Simulation summary

Crystal & Space group & Case & Functional & Calculated VBM–CBM gap [eV] \\
\hline
CaAl2Bi2 & R-3m & - & HSE06 & 0.00 \\
rhombohedral EuNi$_4$Sb$_2$ & #166 & - & HSE12s & 0.00 \\
low-temperature orthorhombic lanthanum cuprate & - & (001) plane strained biaxially by +3% & optB88-vdW & 0.00 \\
orthorhombic Hf$_3$NbCN$_2$ & #44 & uniaxially strained by +0.5% along [001] & optB88-vdW & 0.00 \\
In4BN4As & R3m & - & HSE06 & 0.00 \\
tetragonal Hg$_2$Zn$_5$Te$_7$ & #119 & - & HSE12s+SOC & 1.02 \\
TaMnNi5Rh & Pmmm & -1.6% uniaxial strain along [010] & MS1 & 0.00 \\
orthorhombic ordered Ag$_2$In$_{0.5}$Ga$_{0.5}$ & #63 & (100) plane strained biaxially by -0.5% & HSE06 & 0.00 \\